Computed values

* diamond cubic Si in #227, V_Si–F_i, charge +1, Cs symmetry, local vibrational mode: the only one, mainly a stretch of Si-F: HSE06 at r²SCAN's lattice (remark: the structure may be metastable in r2SCAN) ω_harm (64-site cell, 1 k-point) 712 cm⁻¹
* β-Si3N4(0001) with surface densities of 6.0 nm⁻² for NH2 and 6.0 nm⁻² for NH, band of the antisymmetric Si-N stretch of NH bonded to two Si (mixed with the bend of NH bonded to two Si; one mode per cell) at the reacting site after the step N-H* + MoF6 → N-MoF5* + HF, 1.5 nm² supercell: PBEsol (remark: such values missed their lab check in r2SCAN+rVV10; the product may have lower forms; less sure, as it couples to atoms that were held) harmonic vibrational wavenumber ν̃ 918 cm⁻¹
* OH-terminated α-cristobalite SiO2(101) with 4.9 single Si-OH groups per nm², band of the O-H stretch of weakly hydrogen-bonded OH bonded to Si (one mode per cell) at the reacting site before the step O-H* + Ru(EtCp)(dmpd) → O-Ru(EtCp)* + Hdmpd (dmpd = 2,4-dimethylpentadienyl), 1.6 nm² supercell: r²SCAN+rVV10 (remark: such values missed their lab check in r2SCAN+rVV10) harmonic vibrational wavenumber ν̃ 3697 cm⁻¹, harmonic vibrational frequency upon H-to-D isotopic substitution 2693 cm⁻¹
* alpha-Al2O3 in #167, N_O–H_i, charge +1, C1 symmetry, local vibrational mode: the 2nd highest of 2, a bend or wag of H across its bond to N: RPBE at r²SCAN's lattice ω_harm 1151 cm⁻¹